Relaxed structures from a DFT study of interstitial H inside the layer in free-standing monolayer 1T-PtS2

They can include metastable forms and reference structures, such as a clean host or a free molecule. Learned potentials proposed many of the starting structures, and made any amorphous part.

A slab (HPt25S50, net moment 1 μB), relaxed in r2SCAN+rVV10:
76
Lattice="17.6178 0 0 -8.8089 15.2574 0 0 0 18" pbc="T T F"
H 7.621 13.909 7.101
S 8.559 13.368 7.933
S 1.78 1.024 8.196
S 12.288 1.043 8.233
S 15.805 1.073 8.179
S -0.01 4.083 8.243
S 3.523 4.073 8.244
S 5.282 7.119 8.244
S 3.507 10.174 8.243
S 7.05 10.154 8.195
S 5.211 13.24 8.18
S 5.291 1.007 8.265
S 8.79 1.018 8.272
S 7.046 4.07 8.257
S 10.561 4.086 8.273
S 14.082 4.088 8.265
S -1.763 7.128 8.299
S 1.756 7.124 8.264
S 8.821 7.122 8.265
S 12.338 7.132 8.303
S -3.503 10.161 8.336
S -0.007 10.169 8.299
S 10.623 10.175 8.309
S -5.261 13.176 8.309
S -1.768 13.213 8.303
S 1.739 13.224 8.265
Pt 14.065 0.018 9.438
Pt 17.581 0.018 9.374
Pt 7.013 12.229 9.374
Pt 7.037 -0.001 9.529
Pt 10.555 0.007 9.504
Pt 1.759 3.047 9.47
Pt 5.28 3.051 9.495
Pt 8.799 3.058 9.511
Pt 12.319 3.062 9.504
Pt 15.848 3.06 9.486
Pt -3.52 6.101 9.539
Pt 0.005 6.099 9.518
Pt 3.525 6.102 9.495
Pt 7.045 6.109 9.495
Pt 10.567 6.113 9.529
Pt 1.768 9.152 9.518
Pt 5.289 9.16 9.47
Pt 8.811 9.169 9.488
Pt 0.004 12.205 9.539
Pt 3.513 12.21 9.487
Pt -5.297 15.249 9.488
Pt -5.262 9.148 9.579
Pt -1.747 9.146 9.568
Pt -6.989 12.173 9.562
Pt -3.506 12.19 9.579
S 7.027 14.252 10.637
S 0.003 1.986 10.69
S 3.508 2.033 10.724
S 14.088 2.025 10.722
S 1.77 5.067 10.74
S 5.283 5.088 10.738
S 3.544 8.14 10.74
S 7.041 8.152 10.724
S 5.33 11.211 10.69
S 8.773 11.245 10.665
S -7.113 14.244 10.665
S 3.529 14.251 10.722
S 7.035 2.044 10.756
S 10.562 2.04 10.752
S -1.748 5.07 10.769
S 8.795 5.093 10.756
S 12.328 5.083 10.774
S -3.499 8.111 10.817
S 0.029 8.121 10.786
S 10.548 8.151 10.777
S -1.726 11.182 10.818
S 1.783 11.186 10.769
S 0.001 14.246 10.774
S -3.546 14.254 10.777
S -5.152 11.113 10.899

A slab (HPt25S50, net moment 1 μB), relaxed in HSE06:
76
Lattice="17.6268 0 0 -8.8134 15.2653 0 0 0 18" pbc="T T F"
H 7.624 13.916 7.111
S 8.544 13.386 7.959
S 1.776 1.026 8.23
S 15.808 1.077 8.217
S 7.051 10.162 8.231
S 5.21 13.25 8.218
S 5.293 1.009 8.298
S 8.794 1.02 8.308
S 12.292 1.045 8.27
S -0.012 4.085 8.28
S 3.523 4.075 8.28
S 7.048 4.073 8.292
S 10.565 4.087 8.308
S 14.089 4.089 8.302
S -1.763 7.13 8.332
S 1.756 7.128 8.3
S 5.283 7.124 8.28
S 8.824 7.124 8.298
S 12.345 7.131 8.333
S -0.005 10.175 8.332
S 3.508 10.181 8.28
S 10.632 10.175 8.34
S -5.258 13.183 8.34
S -1.766 13.222 8.333
S 1.741 13.233 8.302
S -3.503 10.164 8.366
Pt 17.584 0.022 9.386
Pt 7.011 12.239 9.387
Pt 7.04 0 9.542
Pt 10.559 0.008 9.521
Pt 14.068 0.02 9.456
Pt 1.759 3.048 9.486
Pt 5.281 3.053 9.51
Pt 8.802 3.06 9.526
Pt 12.324 3.065 9.521
Pt 15.854 3.062 9.504
Pt 0.005 6.103 9.533
Pt 3.526 6.106 9.511
Pt 7.048 6.113 9.51
Pt 10.572 6.116 9.542
Pt 1.769 9.157 9.533
Pt 5.291 9.165 9.486
Pt 8.815 9.175 9.499
Pt 3.513 12.217 9.504
Pt -5.3 15.257 9.498
Pt -3.522 6.104 9.552
Pt -5.261 9.149 9.588
Pt -1.746 9.15 9.578
Pt -6.99 12.178 9.57
Pt -3.503 12.195 9.588
Pt 0.004 12.211 9.552
S 7.028 14.261 10.633
S 0.003 1.988 10.686
S 3.509 2.033 10.717
S 7.036 2.045 10.749
S 10.566 2.042 10.748
S 14.093 2.028 10.72
S 1.77 5.07 10.735
S 5.285 5.09 10.733
S 8.798 5.097 10.749
S 3.546 8.145 10.735
S 7.045 8.158 10.717
S 5.331 11.217 10.687
S 8.775 11.251 10.653
S -7.119 14.254 10.652
S 3.528 14.26 10.72
S -1.75 5.074 10.763
S 12.334 5.087 10.767
S -3.499 8.115 10.808
S 0.029 8.125 10.779
S 10.554 8.156 10.765
S -1.726 11.186 10.808
S 1.782 11.192 10.763
S -3.549 14.26 10.765
S -0.001 14.253 10.767
S -5.148 11.115 10.889

A slab (HPt25S50, charge +1, net moment 2 μB), relaxed in HSE06:
76
Lattice="17.6268 0 0 -8.8134 15.2653 0 0 0 18" pbc="T T F"
S 15.647 1.143 7.606
S 7.102 4.037 7.748
S 3.599 4.095 7.677
S 1.751 7.143 7.74
S 5.321 7.105 7.687
S 8.869 7.097 7.748
S 7.067 10.101 7.677
S 3.503 10.178 7.74
H 16.806 0.473 7.788
S 5.273 0.988 7.813
S 8.821 0.985 7.836
S 12.364 0.992 7.845
S 1.855 1.114 7.758
S 10.627 4.042 7.821
S 0.003 4.096 7.755
S 14.137 4.063 7.845
S -1.773 7.141 7.814
S 12.371 7.135 7.835
S -3.545 10.205 7.841
S -0.03 10.195 7.803
S 10.595 10.206 7.813
S 8.777 13.1 7.756
S -1.797 13.234 7.841
S 1.743 13.232 7.814
S 5.268 13.216 7.755
S -5.351 13.266 7.847
Pt 1.829 3.118 8.931
Pt 3.553 6.123 8.925
Pt 7.079 6.091 8.943
Pt 5.288 9.127 8.924
Pt 7.028 12.123 8.93
Pt 3.463 0.048 9.05
Pt -1.707 3.048 9.042
Pt 8.838 3.039 9.026
Pt 5.317 3.064 8.969
Pt 0.013 6.124 8.998
Pt 10.602 6.093 9.025
Pt 8.819 9.129 8.968
Pt -1.776 9.175 9.043
Pt 1.755 9.164 8.986
Pt -0.02 12.217 9.043
Pt 3.516 12.193 8.998
Pt 10.503 12.243 9.049
Pt 5.321 15.22 9.042
Pt 7.032 0.001 9.059
Pt 12.372 3.034 9.067
Pt -3.507 6.105 9.06
Pt -5.298 9.176 9.059
Pt -3.569 12.238 9.062
Pt 1.773 15.25 9.06
Pt 17.375 0.146 10.229
S 3.545 2.112 10.221
S 7.05 2.058 10.246
S 1.815 5.127 10.176
S 5.308 5.106 10.158
S 8.818 5.087 10.219
S 0.01 8.147 10.234
S 3.539 8.134 10.171
S 7.046 8.117 10.158
S 10.557 8.132 10.246
S 5.282 11.131 10.175
S 8.757 11.14 10.221
S 1.764 11.184 10.234
S 10.594 2.029 10.28
S 14.154 2.006 10.289
S -1.718 5.074 10.259
S 12.354 5.077 10.28
S -3.532 8.147 10.277
S -5.348 11.233 10.285
S -1.792 11.212 10.27
S 3.561 14.216 10.259
S -3.588 14.281 10.285
S -0.007 14.251 10.277
S 0.195 2.339 10.394
S 6.885 13.927 10.394
S -7.118 14.287 10.384

A slab (HPt25S50, charge +1), relaxed in HSE06:
76
Lattice="17.6268 0 0 -8.8134 15.2653 0 0 0 18" pbc="T T F"
H 16.662 0.547 7.39
S 15.516 1.208 7.71
S 12.279 1.003 8.047
S 14.076 4.113 8.048
S 1.77 1.006 8.091
S 5.276 0.99 8.145
S 8.796 0.993 8.131
S 0.025 4.094 8.052
S 3.531 4.065 8.105
S 7.04 4.056 8.115
S 10.551 4.074 8.091
S -1.767 7.135 8.123
S 1.754 7.129 8.123
S 5.282 7.117 8.11
S 8.812 7.124 8.115
S 12.343 7.135 8.132
S -0.011 10.172 8.149
S 3.507 10.165 8.123
S 7.049 10.158 8.105
S 10.585 10.185 8.145
S -5.279 13.214 8.137
S 1.741 13.211 8.122
S 5.271 13.18 8.051
S 8.817 13.213 8.09
S -3.525 10.176 8.157
S -1.771 13.213 8.157
Pt -1.766 3.063 9.215
Pt 5.267 15.247 9.214
Pt 5.283 3.044 9.344
Pt 8.806 3.045 9.334
Pt 1.76 3.053 9.307
Pt 12.325 3.05 9.279
Pt -0.001 6.1 9.33
Pt 3.523 6.1 9.334
Pt 7.046 6.098 9.332
Pt 10.57 6.101 9.334
Pt 14.098 6.101 9.337
Pt 5.283 9.148 9.334
Pt 8.809 9.152 9.344
Pt 3.52 12.199 9.33
Pt 7.04 12.199 9.307
Pt -8.793 15.243 9.324
Pt 1.756 15.255 9.336
Pt -1.766 9.151 9.374
Pt 1.758 9.151 9.361
Pt 12.335 9.153 9.371
Pt -3.528 12.203 9.385
Pt -0.004 12.203 9.374
Pt 10.574 12.207 9.36
Pt -5.293 15.253 9.36
Pt -1.768 15.255 9.371
S -0.033 2.035 10.49
S 10.589 2.038 10.54
S 14.108 2.02 10.454
S -1.759 5.013 10.516
S 1.759 5.07 10.547
S 12.334 5.06 10.54
S 5.293 11.191 10.547
S -7.108 14.27 10.537
S 3.583 14.266 10.515
S 7.025 14.26 10.49
S 3.504 2.039 10.566
S 7.049 2.037 10.578
S 5.285 5.081 10.557
S 8.81 5.08 10.554
S -3.53 8.118 10.591
S -0.002 8.116 10.585
S 3.529 8.128 10.569
S 7.046 8.132 10.557
S 10.564 8.127 10.578
S -5.308 11.192 10.601
S -1.765 11.185 10.61
S 1.774 11.193 10.585
S 8.79 11.195 10.565
S -3.542 14.249 10.602
S 0.008 14.247 10.591

A slab (HPt25S50, net moment 1 μB), relaxed in HSE06:
76
Lattice="17.6268 0 0 -8.8134 15.2653 0 0 0 18" pbc="T T F"
H 16.599 0.592 7.512
S 15.411 1.279 7.471
S 12.24 1.039 7.839
S 14.034 4.145 7.839
S 8.793 1.016 7.947
S 0.022 4.079 7.851
S 3.541 4.059 7.934
S 10.525 4.1 7.908
S -1.772 7.136 7.92
S 1.766 7.126 7.916
S 5.29 7.122 7.932
S 12.33 7.142 7.947
S -0.001 10.178 7.942
S 3.525 10.172 7.916
S 7.068 10.169 7.934
S 1.747 13.232 7.92
S 5.292 13.206 7.851
S 1.818 0.965 7.971
S 5.295 1.004 7.978
S 7.035 4.07 7.951
S 8.806 7.138 7.95
S -3.519 10.179 7.981
S 10.591 10.178 7.978
S -5.253 13.21 8.013
S -1.762 13.223 7.981
S 8.886 13.209 7.971
Pt 14.06 0.029 8.992
Pt 15.819 3.074 8.992
Pt 10.567 0.003 9.146
Pt 1.756 3.041 9.126
Pt 12.303 3.073 9.083
Pt 0.001 6.096 9.118
Pt 3.524 6.102 9.148
Pt 14.094 6.113 9.145
Pt 5.29 9.163 9.147
Pt 3.534 12.216 9.118
Pt 7.057 12.224 9.126
Pt 5.283 3.049 9.184
Pt 8.798 3.059 9.164
Pt 7.043 6.111 9.168
Pt 10.564 6.116 9.163
Pt -5.278 9.153 9.201
Pt -1.751 9.151 9.178
Pt 1.77 9.155 9.15
Pt 8.814 9.166 9.184
Pt -7.013 12.194 9.232
Pt -3.5 12.197 9.229
Pt 0.013 12.206 9.178
Pt -8.732 15.219 9.196
Pt -5.254 15.242 9.233
Pt -1.752 15.26 9.201
S 14.082 2.047 10.244
S -0.075 2.039 10.258
S -1.753 5.028 10.315
S 1.749 5.078 10.348
S 5.29 11.212 10.348
S 3.583 14.269 10.315
S 7.01 14.312 10.258
S 3.504 2.046 10.404
S 7.054 2.038 10.414
S 10.585 2.046 10.358
S 5.277 5.095 10.39
S 8.806 5.093 10.391
S 12.334 5.076 10.357
S -3.505 8.123 10.411
S 0.015 8.114 10.374
S 3.528 8.14 10.371
S 7.039 8.148 10.39
S 10.575 8.137 10.413
S -1.724 11.172 10.428
S 1.794 11.195 10.374
S 8.793 11.207 10.404
S 0.026 14.239 10.412
S -5.255 11.163 10.458
S -6.908 14.165 10.529
S -3.482 14.235 10.458

A slab (HPt25S50, net moment 1 μB), relaxed in HSE06:
76
Lattice="17.6268 0 0 -8.8134 15.2653 0 0 0 18" pbc="T T F"
H 16.594 0.597 7.498
S 15.407 1.282 7.47
S 12.239 1.039 7.843
S 14.033 4.147 7.843
S 0.022 4.081 7.854
S 3.541 4.061 7.938
S 10.524 4.101 7.912
S -1.772 7.137 7.925
S 1.766 7.127 7.921
S 5.29 7.123 7.937
S -0.001 10.178 7.948
S 3.524 10.173 7.921
S 7.068 10.169 7.938
S 1.747 13.232 7.925
S 5.291 13.206 7.854
S 1.817 0.967 7.972
S 5.295 1.005 7.981
S 8.793 1.017 7.951
S 7.035 4.07 7.955
S 8.806 7.138 7.955
S 12.33 7.142 7.952
S -3.519 10.18 7.985
S 10.591 10.178 7.981
S -5.253 13.21 8.015
S -1.761 13.223 7.985
S 8.885 13.209 7.972
Pt 14.06 0.029 8.994
Pt 15.819 3.075 8.994
Pt 10.567 0.003 9.15
Pt 1.756 3.042 9.128
Pt 12.303 3.074 9.086
Pt 0.001 6.097 9.122
Pt 14.094 6.113 9.15
Pt 3.534 12.217 9.122
Pt 7.057 12.224 9.128
Pt 5.283 3.05 9.187
Pt 8.799 3.059 9.168
Pt 3.524 6.103 9.152
Pt 7.043 6.111 9.172
Pt 10.564 6.117 9.168
Pt -5.278 9.154 9.205
Pt -1.751 9.151 9.183
Pt 1.77 9.155 9.156
Pt 5.29 9.163 9.152
Pt 8.814 9.166 9.188
Pt -7.013 12.195 9.234
Pt -3.5 12.198 9.232
Pt 0.013 12.207 9.183
Pt -8.734 15.22 9.197
Pt -5.254 15.242 9.234
Pt -1.753 15.26 9.204
S 14.083 2.046 10.246
S -0.075 2.038 10.26
S -1.753 5.027 10.319
S 3.584 14.271 10.319
S 7.011 14.312 10.26
S 3.504 2.046 10.406
S 7.053 2.039 10.417
S 10.585 2.046 10.362
S 1.748 5.078 10.352
S 5.277 5.095 10.394
S 8.806 5.093 10.395
S 12.334 5.076 10.362
S -3.505 8.124 10.416
S 0.015 8.114 10.38
S 3.529 8.14 10.377
S 7.04 8.148 10.394
S 10.575 8.138 10.417
S -1.724 11.173 10.432
S 1.794 11.196 10.38
S 5.29 11.213 10.352
S 8.793 11.208 10.406
S 0.026 14.24 10.416
S -5.256 11.165 10.461
S -6.908 14.166 10.53
S -3.483 14.236 10.461

A slab (HPt25S50, charge -1), relaxed in HSE06:
76
Lattice="17.6268 0 0 -8.8134 15.2653 0 0 0 18" pbc="T T F"
S 15.738 1.092 7.64
S 1.95 1.196 7.623
S 8.753 12.978 7.622
S 7.102 4.04 7.74
S 3.589 4.098 7.677
S 1.753 7.141 7.718
S 5.33 7.1 7.669
S 8.866 7.095 7.74
S 7.059 10.108 7.677
S 3.506 10.177 7.718
S 5.273 13.205 7.75
S 5.263 0.992 7.799
S 8.822 1 7.806
S 12.375 0.999 7.816
S 10.626 4.042 7.81
S 0.014 4.097 7.75
S 14.136 4.05 7.816
S -1.784 7.137 7.771
S 12.358 7.126 7.806
S -3.564 10.205 7.798
S -0.036 10.198 7.752
S 10.586 10.212 7.799
S -1.806 13.25 7.797
S 1.742 13.243 7.771
S -5.368 13.276 7.829
H 16.904 0.422 7.883
Pt 1.831 3.139 8.934
Pt 3.549 6.129 8.912
Pt 7.075 6.092 8.936
Pt 5.28 9.127 8.912
Pt 7.011 12.11 8.934
Pt 3.439 0.05 9.026
Pt 7.024 0.004 9.029
Pt -1.69 3.038 9.022
Pt 8.836 3.039 9.014
Pt 12.38 3.03 9.048
Pt 5.305 3.061 8.954
Pt -3.507 6.102 9.026
Pt 0.009 6.13 8.972
Pt 10.6 6.094 9.014
Pt 8.815 9.14 8.954
Pt -1.785 9.179 8.994
Pt 1.747 9.169 8.952
Pt 12.322 9.181 9.029
Pt -3.58 12.244 9.022
Pt -0.027 12.222 8.994
Pt 3.509 12.193 8.972
Pt 10.49 12.262 9.026
Pt 5.339 15.211 9.022
Pt 1.776 15.252 9.026
S 5.297 5.111 10.147
S 7.036 8.123 10.147
S 3.529 2.106 10.186
S 7.046 2.051 10.226
S -1.718 5.078 10.226
S 8.816 5.087 10.214
S 1.804 5.18 10.19
S -3.519 8.145 10.243
S 3.515 8.148 10.16
S 10.56 8.138 10.226
S -0.003 8.164 10.197
S 5.23 11.114 10.19
S -1.789 11.21 10.221
S 1.743 11.187 10.196
S 8.755 11.157 10.186
S 0.001 14.241 10.243
S 3.557 14.215 10.225
Pt 17.361 0.154 10.296
S 10.598 2.021 10.259
S 14.165 1.999 10.263
S 12.362 5.077 10.259
S -5.323 11.224 10.266
S -7.118 14.286 10.313
S -3.568 14.264 10.266
S 0.2 2.337 10.378
S 6.89 13.924 10.377

A slab (HPt25S50, net moment 1 μB), relaxed in HSE06:
76
Lattice="17.6268 0 0 -8.8134 15.2653 0 0 0 18" pbc="T T F"
S 15.708 1.108 7.634
S 1.948 1.152 7.61
S 8.79 13.002 7.608
S 7.089 4.043 7.722
S -0.009 4.085 7.733
S 3.57 4.084 7.655
S 1.744 7.138 7.7
S 5.317 7.108 7.653
S 8.857 7.105 7.722
S 7.062 10.132 7.655
S 3.504 10.186 7.7
S 5.272 13.232 7.733
S 5.264 0.989 7.777
S 8.815 0.998 7.796
S 12.367 1.001 7.816
S 10.618 4.047 7.795
S 14.131 4.054 7.816
S -1.784 7.137 7.769
S 12.357 7.132 7.796
S -3.556 10.205 7.793
S -0.035 10.198 7.751
S 10.59 10.213 7.777
S -1.802 13.244 7.793
S 1.741 13.242 7.769
S -5.354 13.269 7.801
H 16.858 0.44 7.914
Pt 1.806 3.098 8.905
Pt 5.297 3.06 8.935
Pt 3.54 6.12 8.889
Pt 7.067 6.097 8.916
Pt 5.284 9.14 8.889
Pt 8.813 9.148 8.934
Pt 1.75 9.167 8.938
Pt 7.034 12.153 8.904
Pt 3.444 0.044 9
Pt 7.021 0.003 9.019
Pt -1.71 3.044 9.025
Pt 8.826 3.044 8.997
Pt 12.367 3.037 9.041
Pt -3.514 6.107 9.02
Pt 0.005 6.122 8.959
Pt 10.591 6.1 8.997
Pt -1.782 9.177 8.993
Pt 12.322 9.184 9.018
Pt -3.575 12.242 9.014
Pt -0.025 12.221 8.993
Pt 3.514 12.201 8.959
Pt 10.498 12.262 8.999
Pt 5.322 15.225 9.023
Pt 1.768 15.256 9.021
S 5.291 5.107 10.125
S 3.528 8.14 10.131
S 7.037 8.131 10.125
S 10.583 2.03 10.248
S 3.522 2.096 10.173
S 7.036 2.057 10.21
S -1.726 5.083 10.224
S 1.803 5.136 10.15
S 8.806 5.093 10.193
S 12.348 5.086 10.248
S -3.53 8.15 10.233
S 10.551 8.144 10.209
S 0.004 8.153 10.186
S 5.267 11.137 10.15
S -5.337 11.233 10.248
S -1.791 11.211 10.219
S 1.755 11.186 10.186
S 8.759 11.168 10.172
S -0.009 14.248 10.234
S 3.549 14.219 10.224
S -3.583 14.271 10.248
S 14.145 2.01 10.268
S -7.106 14.279 10.331
Pt 17.383 0.143 10.363
S 0.181 2.341 10.392
S 6.879 13.941 10.389

A slab (HPt25S50, charge +1, net moment 2 μB), relaxed in r2SCAN+rVV10:
76
Lattice="17.6178 0 0 -8.8089 15.2574 0 0 0 18" pbc="T T F"
S 15.694 1.112 7.593
S 3.579 4.093 7.638
S 5.31 7.106 7.647
S 7.053 10.111 7.635
S 8.768 13.032 7.646
S 1.888 1.141 7.666
S 7.087 4.042 7.703
S -0.008 4.088 7.71
S 1.745 7.138 7.69
S 8.853 7.098 7.702
S -0.033 10.191 7.741
S 3.5 10.178 7.689
S 10.581 10.196 7.748
S 5.265 13.221 7.706
S 5.268 0.997 7.752
S 8.812 0.993 7.777
S 12.36 0.995 7.795
S 10.616 4.043 7.771
S 14.128 4.056 7.796
S -1.777 7.136 7.754
S 12.356 7.129 7.776
S -3.551 10.2 7.77
S -1.799 13.234 7.771
S 1.741 13.23 7.753
S -5.355 13.265 7.769
H 16.835 0.453 7.926
Pt 1.808 3.1 8.906
Pt 5.302 3.063 8.94
Pt 3.541 6.121 8.902
Pt 7.066 6.092 8.922
Pt 5.279 9.132 8.901
Pt 8.808 9.135 8.936
Pt 7.03 12.143 8.9
Pt 3.446 0.048 8.999
Pt 7.021 0.005 9.016
Pt -1.709 3.042 9.022
Pt 8.827 3.041 8.995
Pt 12.363 3.035 9.037
Pt -3.512 6.103 9.022
Pt 0.004 6.121 8.967
Pt 10.589 6.094 8.994
Pt -1.782 9.173 8.998
Pt 1.749 9.163 8.951
Pt 12.316 9.175 9.015
Pt -3.574 12.235 9.008
Pt -0.025 12.215 8.998
Pt 3.511 12.194 8.965
Pt 10.491 12.248 8.994
Pt 1.768 15.248 9.021
Pt 5.321 15.218 9.02
S 3.531 2.1 10.21
S 7.038 2.056 10.232
S -1.728 5.079 10.248
S 1.802 5.124 10.173
S 5.295 5.103 10.156
S 8.808 5.087 10.213
S 0.001 8.148 10.216
S 3.529 8.135 10.163
S 7.038 8.122 10.155
S 10.547 8.136 10.23
S 5.274 11.137 10.17
S 8.757 11.15 10.205
S -1.799 11.211 10.241
S 1.755 11.184 10.215
S 3.548 14.216 10.246
Pt 17.395 0.133 10.281
S 10.582 2.03 10.267
S 14.141 2.007 10.285
S 12.342 5.079 10.267
S -3.536 8.147 10.254
S -5.347 11.236 10.255
S -0.014 14.247 10.254
S -3.595 14.27 10.256
S 0.181 2.336 10.407
S 6.883 13.936 10.398
S -7.099 14.266 10.37

A slab (HPt25S50, charge +1, net moment 2 μB), relaxed in rev-vdW-DF2:
76
Lattice="17.756 0 0 -8.878 15.3771 0 0 0 18" pbc="T T F"
S 15.822 1.118 7.586
S 3.603 4.122 7.647
S 7.109 10.194 7.641
S 8.841 13.103 7.619
S 1.922 1.156 7.65
S -0.005 4.118 7.71
S 7.14 4.074 7.708
S 1.76 7.191 7.696
S 5.35 7.162 7.655
S 8.919 7.154 7.706
S -0.03 10.269 7.744
S 3.531 10.257 7.694
S 10.664 10.275 7.748
S 5.31 13.323 7.705
S 5.308 1.004 7.754
S 8.883 1.001 7.776
S 12.459 1.001 7.791
S 10.697 4.075 7.768
S 14.242 4.086 7.792
S -1.789 7.188 7.753
S 12.453 7.182 7.774
S -3.577 10.277 7.769
S -1.811 13.337 7.77
S 1.758 13.333 7.752
S -5.392 13.366 7.767
H 16.975 0.449 7.922
Pt 1.818 3.118 8.91
Pt 5.341 3.083 8.943
Pt 7.121 6.14 8.928
Pt 3.568 6.165 8.909
Pt 5.323 9.206 8.908
Pt 8.878 9.209 8.937
Pt 7.09 12.244 8.901
Pt 3.475 0.042 9
Pt 7.077 0.004 9.016
Pt -1.721 3.06 9.019
Pt 8.896 3.063 8.995
Pt 12.46 3.057 9.031
Pt -3.538 6.148 9.019
Pt 10.673 6.141 8.994
Pt 0.005 6.165 8.969
Pt -1.794 9.242 8.997
Pt 1.765 9.233 8.954
Pt 12.414 9.246 9.013
Pt -3.599 12.329 9.007
Pt -0.022 12.31 8.997
Pt 3.542 12.291 8.966
Pt 10.578 12.344 8.993
Pt 5.368 15.338 9.015
Pt 1.786 15.367 9.019
S 3.556 2.109 10.213
S 7.093 2.07 10.233
S -1.742 5.114 10.247
S 5.336 5.14 10.162
S 8.879 5.125 10.213
S 1.812 5.161 10.181
S 0.001 8.21 10.218
S 3.557 8.198 10.168
S 7.096 8.187 10.16
S 10.632 8.2 10.229
S 5.317 11.23 10.177
S 8.83 11.242 10.205
S -1.809 11.296 10.24
S 1.771 11.273 10.216
S 3.58 14.329 10.245
Pt 17.552 0.126 10.288
S 10.668 2.045 10.264
S 14.25 2.023 10.278
S 12.44 5.116 10.263
S -3.562 8.207 10.25
S -5.383 11.321 10.256
S -3.618 14.377 10.257
S -0.01 14.358 10.251
S 0.173 2.349 10.414
S 6.944 14.059 10.397
S -7.136 14.363 10.375

A slab (HPt25S50, net moment 1 μB), relaxed in rev-vdW-DF2:
76
Lattice="17.756 0 0 -8.878 15.3771 0 0 0 18" pbc="T T F"
S 15.867 1.092 7.62
S 1.973 1.173 7.582
S 8.849 13.082 7.58
S 5.309 1.003 7.748
S -0.001 4.111 7.714
S 3.591 4.113 7.653
S 7.138 4.075 7.711
S -1.79 7.184 7.742
S 1.763 7.186 7.691
S 5.355 7.16 7.652
S 8.918 7.157 7.711
S 7.112 10.21 7.652
S -0.028 10.268 7.725
S 3.536 10.257 7.69
S 10.665 10.277 7.747
S 1.762 13.336 7.741
S 5.318 13.323 7.713
S 8.886 1.008 7.766
S 12.465 1.007 7.785
S 10.696 4.076 7.77
S 14.238 4.08 7.785
S 12.448 7.177 7.766
S -3.579 10.275 7.758
S -1.81 13.34 7.758
S -5.392 13.365 7.76
H 17.015 0.431 8.015
Pt 1.813 3.111 8.915
Pt 5.336 3.078 8.941
Pt 7.12 6.141 8.931
Pt 3.566 6.162 8.907
Pt 1.765 9.232 8.943
Pt 5.325 9.208 8.907
Pt 8.88 9.216 8.94
Pt 7.091 12.252 8.913
Pt 3.463 0.036 8.989
Pt 7.077 0.002 9.006
Pt -1.717 3.055 9.016
Pt 8.894 3.064 8.995
Pt 12.463 3.056 9.031
Pt -3.538 6.146 9.01
Pt 10.671 6.142 8.995
Pt 0.006 6.162 8.962
Pt -1.792 9.241 8.982
Pt 12.414 9.247 9.006
Pt -3.598 12.329 8.995
Pt -0.021 12.309 8.982
Pt 3.545 12.291 8.961
Pt 10.579 12.359 8.988
Pt 5.375 15.337 9.014
Pt 1.787 15.368 9.009
S 3.547 2.098 10.2
S 7.092 2.064 10.227
S -1.742 5.114 10.238
S 5.331 5.138 10.161
S 8.878 5.126 10.218
S 1.809 5.168 10.186
S -3.553 8.206 10.242
S 0.001 8.212 10.205
S 3.553 8.201 10.166
S 7.094 8.191 10.16
S 10.637 8.203 10.227
S 5.308 11.227 10.185
S -1.804 11.293 10.225
S 1.768 11.271 10.204
S 8.835 11.256 10.199
S 3.58 14.329 10.236
S -0.005 14.352 10.241
S 10.667 2.041 10.26
S 14.256 2.021 10.275
S 12.444 5.118 10.26
S -5.371 11.313 10.251
S -7.117 14.359 10.346
S -3.605 14.372 10.252
Pt 17.554 0.119 10.413
S 0.164 2.339 10.42
S 6.938 14.067 10.416

A slab (HPt25S50, charge -1), relaxed in r2SCAN+rVV10:
76
Lattice="17.6178 0 0 -8.8089 15.2574 0 0 0 18" pbc="T T F"
S 15.762 1.073 7.618
S 1.932 1.192 7.604
S 5.324 7.098 7.645
S 8.744 12.988 7.603
S 7.093 4.04 7.711
S 0.016 4.091 7.721
S 3.581 4.092 7.652
S -1.781 7.132 7.735
S 1.753 7.137 7.69
S 8.857 7.095 7.711
S 7.055 10.11 7.653
S -0.036 10.193 7.716
S 3.505 10.172 7.69
S 1.743 13.235 7.735
S 5.274 13.199 7.72
S 5.261 0.998 7.759
S 8.819 1.002 7.765
S 12.371 0.999 7.777
S 10.621 4.04 7.773
S 14.13 4.045 7.777
S 12.35 7.12 7.765
S -3.563 10.2 7.757
S 10.576 10.203 7.759
S -1.806 13.244 7.757
S -5.372 13.274 7.787
H 16.923 0.407 7.933
Pt 1.822 3.134 8.932
Pt 5.3 3.059 8.946
Pt 3.546 6.125 8.907
Pt 7.07 6.09 8.929
Pt 5.277 9.125 8.908
Pt 8.81 9.138 8.946
Pt 1.745 9.165 8.942
Pt 7.006 12.113 8.933
Pt 3.426 0.046 9.013
Pt 7.019 0.006 9.008
Pt -1.686 3.027 9.007
Pt 8.832 3.038 8.998
Pt 12.376 3.027 9.031
Pt -3.506 6.097 9.006
Pt 0.006 6.126 8.961
Pt 10.594 6.09 8.998
Pt -1.785 9.175 8.977
Pt 12.314 9.176 9.008
Pt -3.582 12.24 8.999
Pt -0.029 12.217 8.977
Pt 3.507 12.19 8.961
Pt 10.482 12.267 9.013
Pt 1.776 15.246 9.006
Pt 5.346 15.205 9.007
S 7.043 2.048 10.231
S 3.525 2.1 10.203
S -1.723 5.074 10.231
S 5.293 5.107 10.162
S 8.814 5.083 10.222
S 1.799 5.171 10.202
S -3.519 8.14 10.245
S 3.512 8.144 10.175
S 7.033 8.121 10.162
S 10.558 8.135 10.231
S -0.007 8.16 10.204
S 5.231 11.115 10.202
S -1.793 11.207 10.221
S 1.739 11.184 10.204
S 8.753 11.155 10.203
S 0 14.236 10.245
S 3.554 14.213 10.23
Pt 17.376 0.141 10.333
S 10.594 2.02 10.261
S 14.162 1.996 10.267
S 12.357 5.074 10.261
S -5.327 11.221 10.262
S -7.094 14.268 10.327
S -3.573 14.261 10.261
S 0.188 2.327 10.397
S 6.89 13.933 10.395
